DFT results

We ran DFT-r2SCAN on the (301) face of B₂NbTa₂ in P4/mbm and found that its E_vac − E_F is 4.09 eV. When the (100) face of BRh₃Zr in Pm-3m is calculated with DFT-r2SCAN, the E_vac − E_F is 3.66 eV. When the (110) face of Ag₃LiO₄ in P-1 is calculated with DFT-r2SCAN, the E_vac − E_F is 4.26 eV. When the (10-13) face of B₆Nb₂V in P6/mmm is calculated with r2SCAN+rVV10, the E_vac − E_F is 4.52 eV. When the (114) surface of Sr4CdTl3 in I4/mmm is calculated with r2SCAN+rVV10, the E_vac − E_F is 2.98 eV. We ran DFT-r2SCAN on the (010) face of BW₃ in Cmcm and found that its E_vac − E_F is 4.75 eV. We ran DFT-r2SCAN on the (110) face of Au₃Cd in Pm-3m and found that its E_vac − E_F is 4.67 eV. When the (011) face of ordered NiGe₀.₇₅Si₀.₂₅ in P2₁/m (non-spin-polarized) is calculated with DFT-r2SCAN, the E_vac − E_F is 4.68 eV.